DFT results

At the DFT-LDA level, KNaCu2Se2 in P-3m1, No. 164 (-1% (0001) biaxial strain) shows a total energy per atom referenced to zero strain of 2.189 meV/atom and a direction-averaged in-plane stress σip (positive for tension) of -1.793 GPa.